Computed values

CuTaS$_{3}$ (Pnma), NM calculation by r2SCAN => formation energy -0.92 eV/atom
Lu$_{3}$Co$_{14}$Pd$_{11}$ (P4/mmm) by PBEsol => formation energy -0.31 eV/atom
Cs$_{2}$TeI$_{6}$ (Fm$\bar{3}$m) by r2SCAN => formation energy -0.95 eV/atom
Ca$_{3}$InP$_{3}$ (Pnma) by HSEsol => formation energy -1.09 eV/atom
Cr$_{3}$TeI$_{3}$Br$_{4}$ (P3m1) by r2SCAN+rVV10 => formation energy -0.81 eV/atom
ThAs2O7 (P63/mmc) by PBE => formation energy -2.00 eV/atom
Li3Ti4O9 (Cm) by r2SCAN => formation energy -3.03 eV/atom
K$_{2}$S$_{3}$O$_{10}$ (C2) by r2SCAN => formation energy -1.63 eV/atom
Cr2ReO6 (P42/mnm) by r2SCAN+U => formation energy -2.14 eV/atom
TiNiGa (P6$_{3}$/mmc) by PBE => formation energy -0.52 eV/atom
MgZrN$_{2}$ (I4$_{1}$/amd) by PBE => formation energy -1.36 eV/atom
α-SrSiO$_{3}$ by r2SCAN0 => formation energy -3.32 eV/atom [experiment: formation enthalpy -1633.9 kJ/mol (298 K)]
V$_{2}$SCl$_{2}$ (R3m) by r2SCAN => formation energy -1.56 eV/atom
P$_{2}$NCl$_{7}$ (R$\bar{3}$) by r2SCAN+D4 => formation energy -0.74 eV/atom
Ba$_{3}$Tm$_{2}$O$_{6}$ (R3) by r2SCAN => formation energy -3.26 eV/atom
Ta$_{4}$CoSi (P4/mcc) by r2SCAN => formation energy -0.41 eV/atom
Si(BO$_{3}$)Cl (R$\bar{3}$) by optB86b-vdW => formation energy -2.37 eV/atom
SrNi12Si6 (R-3m) by PBE => formation energy -0.47 eV/atom
Li$_{3}$BN$_{2}$ (C2/m) by r2SCAN+rVV10 => formation energy -0.95 eV/atom [experiment: Li3BN2 (phase not stated): formation enthalpy -534.5 kJ/mol (298 K, oxide melt solution calorimetry)]
AcOI$_{2}$ (C2/m) by r2SCAN+rVV10 => formation energy -2.30 eV/atom
AgBaSmTe$_{3}$ (Cmcm), NM calculation by PBE => formation energy -1.28 eV/atom
AcOBr (P4/nmm) by r2SCAN => formation energy -3.31 eV/atom
Ac2Pt2Pb (P4/mbm) by PBE => formation energy -0.98 eV/atom
KNa$_{2}$BN$_{2}$ (I4/mmm) by r2SCANh => formation energy -0.65 eV/atom